With r²SCAN, we obtain for the (20-21) Al3Pt2Er surface [No. 191] a specific surface energy of 1.67 J m-2. Calculations on the (010) La3As2S surface [No. 71] with r²SCAN yield a specific surface energy of 0.65 J m-2.